We ran rev-vdW-DF2 on the dissociation of adsorbed HCOOH into adsorbed COOH and H on CH2CHCH2-precovered Mo(110) (2.7 CH2CHCH2 per nm²) (supercell area of 1.12 nm²) (remark: not checked against measurements) and found that its energy of reaction with all species adsorbed separately is -0.57 eV.
We ran r²SCAN+rVV10//rev-vdW-DF2 on the splitting of surface-bound SiHI into surface-bound SiI and one hydrogen adatom on the molybdenum/silicon-terminated (110) face of tetragonal MoSi2 (remark: not checked against measurements) and found that its energy of reaction with all species adsorbed separately is -0.15 eV.
When the etch step (*Ge)GeF3 + F2(g) → *GeF + GeF4(g) (F2 breaking the last Ge-Ge back bond; once the site has reacted with 2 F2) on Ge(100)-(2×1), with one F on each dimer atom (1.28 nm² cell) is calculated with rev-vdW-DF2//r²SCAN+rVV10 (remark: not checked against measurements; may include the relief of strain in an etched pit), the ΣE(isolated products) − ΣE(isolated reactants) is -5.11 eV.
When SiI3N(CH3)2* → SiI2N(CH3)2* + I* on Si-terminated HfSi(210) (b < c < a) is calculated with optB88-vdW//rev-vdW-DF2 (remark: not checked against measurements; an adsorbate has partly split), the energy of reaction with all species adsorbed separately is -1.16 eV.
When the surface reaction SiH3CH3* → SiH2CH3* + H* over CoSi(100) (Co/Si termination) at a Me-amd coverage of 3.2 per nm² (1.56 nm² cell, Me-amd: N,N'-dimethylacetamidinate) is calculated with RPBE//rev-vdW-DF2 (remark: not checked against measurements; it may split as it lands; the layer rearranges into a lower form than its reference; the layer has a lower arrangement that the search missed), the energy of reaction with all species adsorbed separately is -0.07 eV.
When decomposition of adsorbed CH2CH to adsorbed CH2 and adsorbed CH on Co/Si-terminated CoSi2(110) is calculated with r²SCAN+rVV10//rev-vdW-DF2 (remark: not checked against measurements), the energy of reaction with all species adsorbed separately is -0.27 eV.
We ran optB88-vdW//rev-vdW-DF2 on the dissociation of Mo(NH2)(PF3)4* into Mo(NH2)(PF3)3* and PF3* on Mo/N-terminated β-Mo2N(001) (remark: this method puts whole depositions too far uphill) and found that its energy of reaction with all species adsorbed separately is -0.75 eV.
We ran r²SCAN+rVV10 on the reaction Zr-O + HBr → Zr-Br + H-O of one molecule with one Zr-O bond in Zr2Al2O7 (amorphous) (one 2.17 Å target bond screened for a low TS and a low product, attacked Zr coordinated by 7 O, leaving O coordinated by 1 Al and 2 Zr at 99° and 138° to the bond) (remark: this method missed its lab check on reaction energies; a learned potential made the glass; other bonds change too; the search is unsure in glasses with a metal; the molecule falls apart with no barrier; the attacked bond doesn't fully break) and found that its ΔE_r with respect to the isolated gas molecule and the empty glass host (exothermic if < 0) is -0.21 eV.
When the reaction SiH2F* → SiH2* + F* on Si-terminated ZrSi2(021) (axes c < a < b) is calculated with optB88-vdW//rev-vdW-DF2 (remark: not checked against measurements), the energy of reaction with all species adsorbed separately is -0.08 eV.
When the reaction Sr-O + HCl → Sr-Cl + H-O of one molecule with one Sr-O bond in SrTiO3 (amorphous) (avg. over 3 typical bond sites) is calculated with PBE0-D3(BJ) on r²SCAN+rVV10 geometries (remark: the same calculation in r2SCAN+rVV10 missed its lab check on reaction energies; a learned potential made the glass; the search is unsure in glasses with a metal; at some sites the attacked bond doesn't fully break; at some sites it includes a lasting rearrangement of the glass), the ΔE_r with respect to the isolated gas molecule and the empty glass host (exothermic if < 0) is -0.47 eV.
We ran HSE06-D3(BJ)//r²SCAN+rVV10 on the etch step (*Si)(*SiH)2SiH → the surface without it + SiH2(g) (SiH2 leaving, with its neighbour's H) on Si(110) with a monolayer of H (one on each outermost Si atom) (cell area 1.25 nm²) (remark: r2SCAN+rVV10 missed its lab check on desorption; for the first to leave a perfect terrace) and found that its rxn energy (to sep. products) is 5.98 eV.
We ran rev-vdW-DF2//r²SCAN+rVV10 on the ligand transfer O* + WOF4 → O-WOF3* + F*, which hands F to a top Hf atom (originally bonded to 6 O) on bare monoclinic HfO2(-111) (1.31 nm² cell) (remark: not checked against measurements; the ligand ends on another atom) and found that its reaction energy relative to the separated reactants, at the most favorable site found is -2.60 eV.
We ran HSE06-D3(BJ)//r²SCAN+rVV10 with a ωB97M-V cluster correction on the etch step (*O)2SiF2 + HF(g) + NH3(g) → (*O)SiF3 + *OH + NH3(g) (HF breaking the Si-O back bond, with NH3 as the proton's relay; once the site has reacted with 1 HF) on a-SiO2 with a free-OH surface coverage of 1.4 groups/nm² (1.45 nm² slab cell, reaction at the Si with starting bonds of 1.58 and 1.58 Å to F and 1.59 and 1.60 Å to O, of which the 1.60 Å one is cleaved) (remark: not checked against measurements; one patch of a glass that a learned potential made; one site of one small amorphous model; the surface is metastable, as it has a lower form) and found that its ΣE(isolated products) − ΣE(isolated reactants) is -0.36 eV and its reaction energy ΔE_r (free reactants to adsorbed products, desorption excluded) is -0.98 eV.
When the reaction HF* → F* + H* on Al/Cu-terminated η2-CuAl(001) (axes b < c < a) is calculated with rev-vdW-DF2 (remark: not checked against measurements), the energy of reaction with all species adsorbed separately is -1.70 eV.
When the surface step Ir(hfac)* → Ir(CF3C(O)CC(CF3)O)* + H* on Ir(100) (hfac: hexafluoroacetylacetonate) is calculated with r²SCAN+rVV10//rev-vdW-DF2 (remark: this method puts whole depositions too far uphill), the energy of reaction with all species adsorbed separately is -0.35 eV.
We ran r²SCAN+rVV10 on the reaction Ge-Se + HCl → Ge-Cl + H-Se of one molecule with one Ge-Se bond in GeSe (amorphous) (for a representative 2.43 Å Ge–Se bond, attacked Ge coordinated by 2 Se and 1 Ge, leaving Se by 2 Ge, Ge–Se–Ge angle 104°) (remark: this method missed its lab check on reaction energies; a learned potential made the glass; the attacked bond doesn't fully break) and found that its ΔE_r with respect to the isolated gas molecule and the empty glass host (exothermic if < 0) is 0.59 eV.